{"formula": "NaLiZrSe₃", "sg": "C2/m, monoclinic", "xc": "DFT (LDA)", "remark": "doubtful: it includes the strain energy of another functional's geometry", "mixing enthalpy with respect to C2/m Na₂ZrSe₃ and C2/m Li₂ZrSe₃ [meV per atom]": 5.302}